Calculated properties

Au$_3$Ag$_4$In$_5$ in No. 8, -1.5% (010) biaxial strain
functional: r²SCAN
d$_{max}$ from Au to its first coordination shell: 3.044 Å
lattice strain perpendicular to the (010) planes: 1.230 %